Calculated properties

r2SCAN meta-GGA gives a pair made of a nitrogen substitutional on carbon and a nitrogen substitutional on carbon in 4H-SiC (4H polytype, charge 0, Cs symmetry, local vibrational mode: the highest of 2, in a phonon gap) (remark: its lab check passed, but had no case like this) an isotope shift of the harmonic wavenumber (¹⁵N in place of ¹⁴N at both of the defect's N) of -14.4 cm-1.

r2SCAN meta-GGA gives a pair made of an oxygen monovacancy and a phosphorus substitutional on silicon in quartz (SiO2) (No. 154) (charge +1, C1 symmetry, local vibrational mode: the only one, mainly a stretch of O-P, in a phonon gap) (remark: its lab check passed, but had no case like this) an isotope shift of the harmonic wavenumber (¹⁸O in place of ¹⁶O at an O 1.56 Å from the defect's P) of -29.3 cm-1.

r2SCAN meta-GGA predicts that an interstitial nitrogen atom in monoclinic HfO2 (No. 14) (charge +3, C1 symmetry, local vibrational mode: the 3rd highest of 3) (remark: its lab check passed, but had no case like this) has an isotope shift of the harmonic wavenumber (¹⁵N in place of ¹⁴N at the defect's N) of -3.3 cm-1.

r2SCAN meta-GGA predicts that a pair made of an interstitial hydrogen atom and a silicon substitutional on gallium in hexagonal GaN (charge 0, Cs symmetry, local vibrational mode: the 11th highest of 11, in a phonon gap) (remark: its lab check passed, but had no case like this) has an isotope shift of the harmonic wavenumber (³⁰Si in place of ²⁸Si at the defect's Si) of -6.9 cm-1.

r2SCAN meta-GGA gives a pair made of an interstitial fluorine atom and substitutional carbon in diamond cubic Si (charge +1, C1 but nearly Cs symmetry, local vibrational mode: the 2nd highest of 4) an isotope shift of the harmonic wavenumber (¹³C in place of ¹²C at the defect's C) of -16.8 cm-1 and an isotope shift of the harmonic wavenumber (³⁰Si in place of ²⁸Si at a Si 2.00 Å from the defect's C) of -1.9 cm-1.

r2SCAN meta-GGA predicts that a pair made of an interstitial hydrogen atom and an interstitial fluorine atom in monoclinic ZrO2 (charge +1, C1 symmetry, local vibrational mode: the highest of 2, mainly a stretch of O-H) has an isotope shift of the harmonic wavenumber (D in place of the defect's H) of -976.6 cm-1, a harmonic H/D wavenumber ratio (D in place of the defect's H) of 1.375 and an isotope shift of the harmonic wavenumber (¹⁸O in place of ¹⁶O at an O 0.97 Å from the defect's H) of -11.2 cm-1.

r2SCAN meta-GGA predicts that Al on Zn's site next to N on O's site in wurtzite ZnO (P63mc) (charge 0, Cs symmetry, local vibrational mode: the 4th highest of 9) (remark: its lab check passed, but had no case like this) has an isotope shift of the harmonic wavenumber (¹⁵N in place of ¹⁴N at the defect's N) of -1.1 cm-1.

r2SCAN meta-GGA predicts that a pair made of an interstitial hydrogen atom and a zirconium monovacancy in HfZrO4 (No. 7) (polar orthorhombic phase, Hf and Zr in alternate (001) planes, charge -1, C1 symmetry, local vibrational mode: the 2nd highest of 3, a bend or wag of H across its bond to O) has an isotope shift of the harmonic wavenumber (¹⁸O in place of ¹⁶O at an O 0.98 Å from the defect's H) of -3.7 cm-1.